{"formula": "PbGe7", "sg": "P-4m2", "xc": "GFN1-xTB (tight binding)", "remark": "without LO-TO splitting", "top optical phonon [cm⁻¹]": 215}
{"formula": "LaZrAgN", "sg": "Cmcm", "xc": "PET-MAD-S 1.6 (machine-learned potential)", "lowest optical phonon at the zone centre (negative if imaginary) [cm⁻¹]": 57.14}
{"formula": "MnCu3", "sg": "Pm-3m", "xc": "SCAN+rVV10", "remark": "not the ground state", "volume [Å³ per atom]": 12.2}
{"formula": "Sc2O3", "sg": "R3m", "measured": "Sc2O3 (phase not stated): static permittivity 14 (single crystal, 298 K, 50 Hz to 50 kHz)", "xc": "DFT-PBEsol", "static permittivity": 25.6}
{"formula": "Hf8NiCu3", "sg": "P4/mmm", "xc": "TM", "remark": "doubtful: it includes the strain energy of another functional's geometry", "energy of formation [eV per atom]": -0.18}
{"formula": "V4AuAlB2", "sg": "P-6m2", "xc": "TPSS", "remark": "doubtful: it includes the strain energy of another functional's geometry", "energy of formation [eV per atom]": -0.28}
{"formula": "Pb2MgSTeSe", "sg": "Cm", "xc": "DFT-r2SCAN", "transverse speed of sound in a polycrystal [km/s]": 1.797, "elastic Debye temperature [K]": 196.5}
{"formula": "Co2NiCu", "sg": "P21/m", "case": "+3% axial strain in the [100] direction", "xc": "SOGGA", "net moment [μB per atom]": 0.93}
{"formula": "YbFCl", "sg": "P4/nmm", "case": "pressure: 3 GPa", "xc": "DFT-HSE06", "remark": "doubtful: two programs disagree under PBEsol; 4f levels left out", "computed band gap [eV]": 7.27}
{"formula": "Pb2Cd3SnS6", "sg": "P3m1", "xc": "DFT (LDA)", "volume [Å³ per atom]": 21.4}
{"formula": "LaAg5Se4", "sg": "C2/m", "xc": "PET-OMAD-S (machine-learned potential)", "bulk modulus [GPa]": 45}
{"formula": "wolframite-type GaTaO4", "case": "(010)-plane biaxial strain: -1%", "xc": "PET-OMAD-S (machine-learned potential)", "energy relative to the unstrained cell [meV/atom]": 2.339, "mean in-plane stress, positive in tension [GPa]": -3.539}
{"formula": "ordered PtNiGe0.5Si1.5", "sg": "Pm", "xc": "DFT (LDA)", "density of states within about 0.2 eV of the Fermi level [states/eV per atom]": 0.257}
{"formula": "KLuTe2", "sg": "R-3m", "xc": "DFT (LDA)", "computed band gap [eV]": 1.10}
{"formula": "La2Pt4InSi3", "sg": "P-4m2", "xc": "DFT-PBEsol", "remark": "doubtful", "density of states within about 0.2 eV of the Fermi level [states/eV per atom]": 0.499}
{"formula": "Sn3HfSSe7", "sg": "Cm", "xc": "mBEEF", "computed band gap [eV]": 0.32}
{"formula": "ordered Hg0.375Zn0.625S0.75Se0.25", "sg": "P3m1", "case": "(0001)-plane biaxial strain: +1.6%", "xc": "DFT-r2SCAN", "energy relative to the unstrained cell [meV/atom]": 3.699, "mean in-plane stress, positive in tension [GPa]": 1.669}
{"formula": "CoCl2", "sg": "P-3m1", "xc": "DFT-HSE06", "net moment [μB per atom]": 1.00}
{"formula": "cubic CuZrF6", "xc": "SevenNet-0 (machine-learned potential)", "remark": "doubtful: it includes the strain energy of another functional's geometry", "energy of formation [eV per atom]": -2.79}
{"formula": "TiPtO4", "sg": "P2/m", "xc": "DFT-PBEsol", "density of states within about 0.2 eV of the Fermi level [states/eV per atom]": 0.110, "shear modulus (Hill average) [GPa]": 66.45, "Young's modulus (Hill average) [GPa]": 183.0, "Poisson's ratio (Hill average)": 0.377, "longitudinal speed of sound in a polycrystal [km/s]": 6.488, "transverse speed of sound in a polycrystal [km/s]": 2.882}
{"formula": "AgCuInGaSe4", "sg": "I-4", "case": "(100)-plane biaxial strain: +2%", "xc": "r2SCAN0", "computed band gap [eV]": 1.89}
{"formula": "Ti5W4Ir", "sg": "P4/mmm", "xc": "DFT-r2SCAN", "lowest optical phonon at the zone centre (negative if imaginary) [cm⁻¹]": 45.65}
{"formula": "MoRu2RhAl2", "sg": "P4mm", "xc": "SG4", "energy of formation [eV per atom]": -0.52}
{"formula": "LiSb3O8", "sg": "C2/m", "xc": "SCAN", "computed smallest direct gap [eV]": 0.862}